Compound	Space group	System	Theory	Result
ordered CdS₀.₆Se₀.₄	I4̄m2	(100) facet, 4.2 Å thick film	PBEsol	ionization potential 5.8 eV
ferroelectric orthorhombic hafnium oxide	-	neutral O vacancy (3-fold site), 24-atom simulation cell	PBEsol	mean outward displacement of first-shell atoms from the defect site 0.002 Å; maximum host-atom displacement Δr_max 0.072 Å
Ta2WMoP4	Cm	neutral Mo-on-Ta antisite (site 1 of 2), 24-atom cell, from the pure elements	PBEsol	E_f 0.6 eV
copper metasilicate	Cm	-	PBEsol	mean separation ⟨d⟩ between copper and its 4 closest neighbors 1.973 Å
TaNbW2	P2/m	neutral Nb-on-W antisite, 32-atom cell, from the pure elements	PBEsol	E_f 0.2 eV
TiSiC₂	P6₃mc	-	PBE	volume 12 Å^3/atom
GeSi₂O₆	C2	Al incorporated on the Si sublattice, 12.5% Al-doped	AM05	total spin magnetic moment of the cell 1 Bohr magnetons; largest single-site spin moment (m_max) 0.183 Bohr magnetons
ordered Cd₀.₅Hg₁.₅PbS₁.₅Se₁.₅	P31m	-	HSE06	calculated band gap 0.2 eV